DFT results

| Crystal | Space group | Case | Theory | Remark | Result |
|---|---|---|---|---|---|
| m-HfO2 | - | strontium–copper defect pair (Sr_Hf–Cu_i), charge 0, spin 1/2, about C1 symmetry, nucleus: O with 1 Cu at 1.92 Å and 3 Hf at 2.13 to 2.20 Å, 1.92 Å from the atom with the most spin | r²SCAN on HSE06 geometries | - | quadrupole coupling eQVzz/h of ¹⁷O -3.30 MHz; net spin on the atom (in its Voronoi cell) 0.107 electrons |
| θ-Al2O3 | C2/m | gallium–silicon defect pair (Ga_Al–Si_Al), charge 0, spin 1/2, on the Al site with 4 O at a mean 1.77 Å and the Al site with 4 O at a mean 1.77 Å, about C1 symmetry, nucleus: O with 1 Si at 1.68 Å and 2 Al at 1.90 to 1.95 Å, 1.68 Å from the atom with the most spin | HSE06 | this charge is never the stable one; the sign means little, as η is near 1 | quadrupole coupling eQVzz/h of ¹⁷O 3.91 MHz; field-gradient asymmetry η 1 |